Computed values

We ran the study of doping limits (r²SCAN+rVV10, against HSE06's band edges) on AgAl5S8 in P-42m and found that its n-type pinning energy below the CBM is 1.21 eV, its p-type doping limit above the VBM is 0.50 eV and its minimum of the electron and hole doping limits is 0.50 eV.

We ran the study of doping limits (r²SCAN, against HSE06's band edges) on Cu3PSe3S in Pmn21 and found that its n-type pinning energy below the CBM is 0.71 eV and its p-type doping limit above the VBM is -0.91 eV.

When (NH₄)₆Tl₃Mg₈RuF₂₇ in R3̄ is calculated with the study of doping limits (r²SCAN, against HSE06's band edges), the n-type pinning energy below the CBM is 4.10 eV.

We ran the study of doping limits (r²SCAN, against HSE06's band edges) on CsBiO2 in C2/c and found that its n-type pinning energy below the CBM is 0.40 eV.